DFT results

Crystal & Space group & System & Method & Remark & Result \\
\hline
Sc$_{3}$BO$_{6}$ & Pnma & (110) face & r2SCAN+rVV10 & - & surface energy γ 1.6 J/m² \\
Ba$_{4}$SrSn$_{11}$O$_{16}$ (barium strontium tin oxide) & Pm & (10$\bar{1}$) face & r2SCAN & - & surface energy γ 0.4 J/m² \\
TiGaSi (titanium gallium silicide) & Cmcm & (010) face & the study of adsorption in the RPA (on RPBE's orbitals and structures) & - & RPA energy of CO bound to a single surface atom minus that at its lowest-energy other site 0.03 eV \\
AgBi5Nb4O18 & Cm & (151) surface & band alignment in G0W0 (on r2SCAN's bands) & from the mean of two unlike faces & E$_{vac}$ − E$_{VBM}$ at the G0W0 level 7.35 eV; EA (G0W0) 3.66 eV \\
ordered GaSb$_{0.5}$P$_{0.5}$ & I$\bar{4}$2d & - & r2SCAN & - & ρ 5.03 g cm⁻³; formation energy with respect to competing phases 37 meV/atom; cohesive energy 3.25 eV per atom \\
Sr$_{2}$GaSbO$_{6}$ & I4/m & (100) face & r2SCAN & - & surface energy γ 1.4 J/m² \\
Ga$_{4}$SnO$_{8}$ (gallium tin oxide) & C2/m & - & r2SCAN & - & volume per atom 12 Å³ per atom \\
Sr$_{15}$PdGe$_{16}$O$_{48}$ & I4/mmm & spin polarization neglected & r2SCANh & - & computed energy band gap 1.6 eV \\